Formula	Symmetry	System	Method	Remark	Result
alpha-WB	-	-	r2SCAN	-	DOS within ~0.2 eV of EF 0.289 states/eV per atom
Y₂CoZn(110) surface	P4/mmm, #123	9.6 Å thin film	HSE06	-	DOS within ~0.2 eV of EF 0.554 states/eV per atom; spin polarization near EF 0.50 %; highest spin moment of any atom 1.738 μ_B
Hf2In5	P4/mbm	(100) surface, 15.3 Å film	WC	-	DOS within ~0.2 eV of EF 0.738 states/eV per atom
SrAu₂Cu	R3̄m, #166	-	PBEsol	-	DOS within ~0.2 eV of EF 0.284 states/eV per atom; mean Fermi velocity ⟨vF⟩ 7.796 10⁵ m/s; Hill-averaged shear modulus GH 28.42 GPa; VRH-averaged elastic modulus E 74.40 GPa; stiffness matrix element C11 130.1 GPa; stiffness matrix element C12 55.29 GPa
BaZn₂AsSb(100) surface	P4/nmm, #129	9.7 Å thin film	optB88-vdW	doubtful	DOS within ~0.2 eV of EF 0.357 states/eV per atom
MgZr₄Cu(101) surface	P4/mmm, #123	12.1 Å thin film	r2SCAN	-	DOS within ~0.2 eV of EF 0.865 states/eV per atom
Ti2Rh3	-	(001) film, about 8 Å thick, with Co for the outermost Rh	MS0	doubtful	DOS within ~0.2 eV of EF 0.525 states/eV per atom; spin polarization near EF 22.55 %; highest spin moment of any atom 1.429 μ_B
SrIrRh₂Ga₄(101̄0) surface	R3̄m, #166	6.1 Å thin film	HISS	-	DOS within ~0.2 eV of EF 0.400 states/eV per atom
BaPdP(100) surface	I4₁md, #109	10.9 Å thin film	WC	-	DOS within ~0.2 eV of EF 0.639 states/eV per atom
Ti₃Ge(001) surface	Cmcm, #63	9.1 Å thin film	HSE06	-	DOS within ~0.2 eV of EF 0.824 states/eV per atom
Nb4Ru5Zn	P4/mmm	(101) surface, 12.3 Å film	r2SCAN	-	DOS within ~0.2 eV of EF 0.524 states/eV per atom
IrRh4In5	P4/mmm	-	TM	-	DOS within ~0.2 eV of EF 0.365 states/eV per atom
UAl4	Imma	(100) surface, 4.3 Å film	PBEsol	not the ground state	DOS within ~0.2 eV of EF 1.826 states/eV per atom; spin polarization near EF 57.47 %; highest spin moment of any atom 1.985 μ_B
Ta₃NbMo₂(110) surface	P4/mmm, #123	9.1 Å thin film	PBEsol	-	DOS within ~0.2 eV of EF 0.995 states/eV per atom
SrRuSi₃(100) surface	I4mm, #107	6.3 Å thin film	MGGAC	-	DOS within ~0.2 eV of EF 0.415 states/eV per atom
Zr₅Te₄(101) surface	I4/m, #87	7.2 Å thin film	HSE06	-	DOS within ~0.2 eV of EF 0.529 states/eV per atom